DFT results

- tantalum diboride (TaB2) in P6/mmm, added Be atom, on a B site, having kicked out the B atom: r²SCAN Be magnetic moment 0 Bohr magnetons, defect relaxation volume 14.0 Å^3, closest Be-B contact 1.88 Å
- clean Pd(111) surface, surface Pd atom (bonded to 9 Pd, and to Ti of the adsorbate; 0.1 Å above the adsorbate-free surface's top heavy atom) beside the adsorbed product of the step Ti(NMe2)4 → Ti(NMe2)3* + NMe2*, areal coverage of 0.95 per square nanometer: RPBE ΔSCF on r2SCAN+rVV10 geometries (remark: its lab check passed, but had no case like this; the product may have lower forms) E_B(Pd 3d5/2) (E_F = 0, calibrated to one experimental line) 335.66 eV, Pd 3d5/2 BE shift from the substrate signal 0.58 eV
- near-interface H interstitial in Al2O3/Si(001), 1.0 Å into the amorphous Al2O3 from interface 2, the lower (001) face of Si against Al2O3, bonded to 1 O at charge +1, bonded to 1 Si at charge -1, Fermi level at the VBM of Si, against H2 molecules: HSE06 (remark: one site in one model; not checked against measurements) defect formation energy in charge state +1 -0.59 eV
- amorphous indium-gallium oxide (3:1 In:Ga), In atom (neighbours O at 2.09, 2.14, 2.21, 2.24 and 2.28 Å; H at 1.84 Å; nearest metal Ga at 3.09 Å; 1.84 Å from the defect) at an O vacancy holding two H (charge 0; as two H on metals; the missing O was bonded to 3 In and 1 Ga; nearest metals In at 2.1 Å, Ga at 2.2 Å, In at 2.3 Å, In at 2.4 Å and In at 3.3 Å): r²SCAN (remark: not checked against measurements; a learned potential made the glass; with the core hole its sign may differ) initial-state ΔBE(In 1s) vs. the In mean in the defect-free film -0.19 eV, initial-state In 1s core-level binding energy shift relative to the same atom in the defect-free structure -0.16 eV
- dissociation of adsorbed HCHO into adsorbed HCO and H on Rh(111) at an EtCp precoverage of 1.9 nm⁻², periodic surface cell of 1.57 square nanometres: RPBE//rev-vdW-DF2 barrier height from the adsorbed reactant to the transition state 0.16 eV, reverse activation barrier from the separately adsorbed products 0.71 eV
- dissociation of adsorbed CH3C(CH2)N into adsorbed CH3CN and CH2 on Si-terminated CoSi2(111) with 2.7 preadsorbed Co atoms per nm², periodic surface cell of 1.12 square nanometres: r2SCAN+rVV10//rev-vdW-DF2 (remark: the same calculation in rev-vdW-DF2 missed its lab check on clean surfaces' barriers; may include the slab's own magnetism) barrier height from the adsorbed reactant to the transition state 1.61 eV, reverse activation barrier from the separately adsorbed products 0.90 eV, E_TS(covered) − E_TS(clean), both relative to the gas phase 0.47 eV
- orthorhombic PZO, substitutional B on the Zr site, each chemical potential set to the energy per atom of the pure element: HSE06 (remark: a hybrid suits this metal reservoir poorly; not checked against measurements) defect formation enthalpy with the Fermi energy at midgap 4.73 eV, most stable charge state with the Fermi level at midgap -1 e, E_f(q = +1, E_F = E_VBM) 5.34 eV, E_f(q = -1, E_F = E_VBM) 6.70 eV
- HF2⁻ attack on a Sc(OH)F(H2O)-NHSc(OH)2(H2O) cluster representing ScN with Sc–N bond rupture in aqueous medium, 3 additional explicit water molecules, 1 M etchant, pathway in which the metal first binds the incoming group: PBE0-D3(BJ)/SMD//B3LYP-D4 (remark: this method missed its lab check; includes the metal's uptake of water; the metal may hold too few waters; forms with a further bridge, which can be much lower, were left out) G_rel of the reactant complex (RC) at 25 °C, with the infinitely separated reactants set to zero -67.1 kJ/mol, G_rel of the 1st TS (forming Sc–F bond, 25 °C, zero at separated reactants) -32.6 kJ/mol, ΔG(INT1) at 25 °C relative to separated reactants (scissile bond intact, incoming non-water ligand coordinated to the metal) -94.9 kJ/mol, Gibbs free energy of TS2 (Sc–F bond formation) relative to the separated reactants at 25 °C -58.2 kJ/mol, ΔG of the second intermediate vs. separated reactants (bond intact, new ligand other than H2O on the metal, 25 °C) -121.0 kJ/mol, free energy of the third transition state (Sc-N bond breaking with hydrogen transfer) with respect to the isolated reactants at 25 °C -70.9 kJ/mol
- one N atom on free-standing monolayer h-BN with a four-atom hole (one N and its three neighbours) whose 6 rim atoms each carry one H: RPBE-D3(0) on r2SCAN+rVV10 geometries (remark: barely checked against measurements; a lower state that displaces an atom of the sheet isn't counted) E_ads at the preferred site (vs. isolated atom, > 0 if bound) 1.85 eV, adsorption energy vs ½ N2 at the lowest-energy site 3.18 eV, energy relative to an adatom on the pristine sheet, at its deepest site -1.44 eV
- C in Fd-3m, Pd on C's site, net spin 2 μB at charge 0 and 3 μB at charge -1: r²SCAN (remark: the spin is unsure; such energies were too low in their lab check) classical (Franck-Condon) emission energy for radiative electron capture at charge 0 1.18 eV, vertical electron photoionization energy of the defect in charge state -1 1.55 eV, vertical transition energy for radiative hole capture, initial charge state -1 2.80 eV, vertical photoionisation energy for hole release from charge state 0 3.17 eV
- baddeleyite (zirconium dioxide), C–Mg defect pair (C_O–Mg_Zr), charge -1, spin 1/2, on the O site with 3 Zr at a mean 2.09 Å, about C1 symmetry, nucleus: O with 4 Zr at 2.05 to 2.28 Å, 2.59 Å from the atom with the most spin: HSE06 (remark: this charge is never the stable one) p contribution to the site's PAW-sphere spin magnetisation 0.013 electrons
- an extra S atom in amorphous Ta2N, in one cell, at the highest saddle of the easiest endless path, with nearby atoms Ta 2.23, Ta 2.26, Ta 2.30, Ta 2.53, Ta 2.68 Å away, without zero-point energy: RPBE on rescaled r2SCAN geometries (remark: not checked against measurements; a most stable site has a host atom moved to another place, and a lower one may have been missed; for H in metallic glasses such barriers are mostly above the measured ones; a learned potential made the glass) activation energy for diffusion Q_d 4.41 eV
- HfZrO4 in Pc, La on Zr's site next to W on Hf's site, polar orthorhombic phase, Hf and Zr in alternate (001) planes, charge -2, spin 3/2, about C1 symmetry, nucleus: W with 6 O at 2.05 to 2.21 Å, part of the defect and with the most spin: PBEsol on HSE06 geometries (remark: transition-metal guests' couplings missed their lab check; much of the isotropic part may be the PAW potential's error; the PAW potential made test molecules' isotropic parts too large; the orbital term is left out, and may be large; the isotropic part lacks core polarization) isotropic hyperfine parameter a for ¹⁸³W -52.4 MHz
- LaF3(0001), ligand transfer F* + BF2Cl → Cl* + BF3, which hands Cl to a top La atom (originally bonded to 9 F), 1.33 nm² cell: ωB97M-V//r2SCAN+rVV10 (remark: not checked against measurements) relative energy of the most stable bound configuration found, referenced to the separated reactants -2.19 eV, ΔE from the most strongly bound state found to the isolated products 1.33 eV
- amorphous gallium-zinc oxide (1:1 Ga:Zn), O atom (neighbours Ga at 1.87 Å (which has 4 O), Ga at 1.88 Å (4 O), Zn at 1.99 Å (4 O)), quenched sample no. 6, free of defects, convolved with a 1 eV broadening function, energies calibrated on the observed peak of ZnO: r2SCAN with a full core hole (remark: such values missed their lab check; a learned potential made the glass) O K-edge absorption threshold (taken at a cross-section of 0.25 Mb) 532.48 eV, O K-edge XAS centroid (528–548 eV) 538.67 eV, O K-edge XAS peak position (1st of 2 peaks) 534.6 eV, energy position of oxygen K-edge XANES peak 2 of 2 537.2 eV
- AlN(000-1) surface with spectator H adatoms away from the reaction site, reaction C2H5* → C2H5(g) (desorption of a radical) at a surface N atom, fractional H surface coverage 0.75, N-H at a neighbouring site, slab supercell with 1.00 nm² surface area per side: HSE06-D3(BJ)//r2SCAN+rVV10 (remark: not checked against measurements) energy of desorption 3.84 eV